Simulation summary

Ba3Zr2O6 in #139 was studied in r²SCAN, where its enthalpy of formation equals -3.2 eV atom⁻¹.
Within r²SCAN, Al2ZrO5 in #2 is found to have an enthalpy of formation of -3.3 eV atom⁻¹.
Within r2SCAN+U, FeO3 in #12 is found to have an enthalpy of formation of -0.6 eV atom⁻¹.
Within r²SCAN, Ca2LuS3 in P-3m1 is found to have an enthalpy of formation of -2.3 eV atom⁻¹.
Within r²SCAN, Ta3O4N in #158 is found to have an enthalpy of formation of -2.4 eV atom⁻¹.
SmPd2Al2 in #129 was studied in r²SCAN, where its enthalpy of formation equals -0.9 eV atom⁻¹.
B6Sb in R-3m was studied in r²SCAN, where its enthalpy of formation equals 0.0 eV atom⁻¹.
Sr5PtC2S2 in Cm was studied in r²SCAN, where its enthalpy of formation equals -1.2 eV atom⁻¹.
Pt2CoGa in #139 was studied in r²SCAN, where its enthalpy of formation equals -0.4 eV atom⁻¹.
CuGeO3 in #62 was studied in r2SCAN+U, where its enthalpy of formation equals -1.4 eV atom⁻¹.
Within r2SCAN+U+rVV10, AuCr2SbO4 in #14 is found to have an enthalpy of formation of -1.8 eV atom⁻¹.
ZrTa2Ge3 in #1 was studied in r²SCAN, where its enthalpy of formation equals -0.5 eV atom⁻¹.
Within r²SCAN, Ni18AlO38 in #147 is found to have an enthalpy of formation of -1.0 eV atom⁻¹.
Within r2SCAN+U+rVV10, Mn2CrSbS6 in #8 is found to have an enthalpy of formation of -0.7 eV atom⁻¹.
Ag4NiTe4 in #29 was studied in r2SCAN+rVV10, where its enthalpy of formation equals -0.1 eV atom⁻¹.
Within r²SCAN, Fe2Co3Si in #164 is found to have an enthalpy of formation of -0.3 eV atom⁻¹.
PbCuO2 in #74 was studied in r2SCAN+U, where its enthalpy of formation equals -1.0 eV atom⁻¹.
KAg3Se2 in #12 was studied in r2SCAN+rVV10, where its enthalpy of formation equals -0.5 eV atom⁻¹.
Within r²SCAN, ZnWSiN4 in #146 is found to have an enthalpy of formation of -0.7 eV atom⁻¹.
Au2RuSe3 in #6 was studied in r2SCAN+rVV10, where its enthalpy of formation equals -0.2 eV atom⁻¹.
Within r²SCAN, Nb3V2Mn7 in #160 is found to have an enthalpy of formation of 0.0 eV atom⁻¹.
Within r²SCAN, ZnGa2SnN4 in #33 is found to have an enthalpy of formation of -0.4 eV atom⁻¹.
Within r2SCAN+U, TiRuO4 in I41md is found to have an enthalpy of formation of -2.2 eV atom⁻¹.
Within r²SCAN, Co2Ru5 in Cmcm is found to have an enthalpy of formation of 0.0 eV atom⁻¹.